[DFT-PBEsol] TiAl3-type Pd3In in I4/mmm: line resistivity at 8 nm linewidth and 300 K (square cross-section) = 16.3 uOhm cm
[DFT-PBEsol] intermetallic Li3CoNi3Al7 in No. 160: line resistivity at 8 nm linewidth and 300 K (square cross-section) = 19.8 uOhm cm
[DFT-PBEsol] ZrCu2P2 (zirconium copper phosphide) in No. 164: line resistivity at 8 nm linewidth and 300 K (square cross-section) = 43.5 uOhm cm
[DFT-PBEsol] YRh2Si2 (yttrium rhodium silicide) in No. 139: line resistivity at 8 nm linewidth and 300 K (square cross-section) = 21.6 uOhm cm
[DFT-PBEsol] Tb3InN in Pm-3m: line resistivity at 8 nm linewidth and 300 K (square cross-section) = 47.2 uOhm cm
[DFT-PBEsol] CaRhGeH in No. 129: line resistivity at 8 nm linewidth and 300 K (square cross-section) = 35.1 uOhm cm
[DFT-PBEsol] Nb3Sb in Pm-3n: line resistivity at 8 nm linewidth and 300 K (square cross-section) = 95.1 uOhm cm
[DFT-PBEsol] YbGa2 in P63/mmc: line resistivity at 8 nm linewidth and 300 K (square cross-section) = 36.0 uOhm cm
[DFT-PBEsol] intermetallic SrPd2Cu3 in No. 191: line resistivity at 8 nm linewidth and 300 K (square cross-section) = 21.5 uOhm cm
[DFT-PBEsol] intermetallic Na3Tl2 in No. 166: line resistivity at 8 nm linewidth and 300 K (square cross-section) = 45.1 uOhm cm
[DFT-PBEsol] ThNi2Si2 (thorium nickel silicide) in No. 139: line resistivity at 8 nm linewidth and 300 K (square cross-section) = 21.2 uOhm cm
[DFT-PBEsol] ScAl2Si2 (scandium aluminum silicide) in No. 164: line resistivity at 8 nm linewidth and 300 K (square cross-section) = 19.6 uOhm cm
[DFT-PBEsol] intermetallic PtGa in No. 62: line resistivity at 8 nm linewidth and 300 K (square cross-section) = 17.2 uOhm cm
[DFT-PBEsol] LiNiH3 (lithium nickel hydride) in No. 221: line resistivity at 8 nm linewidth and 300 K (square cross-section) = 9.6 uOhm cm
[DFT-PBEsol] intermetallic Ba2Pt in No. 164: line resistivity at 8 nm linewidth and 300 K (square cross-section) = 54.4 uOhm cm
[DFT-PBEsol] CaNi2Si (calcium nickel silicide) in No. 194: line resistivity at 8 nm linewidth and 300 K (square cross-section) = 14.4 uOhm cm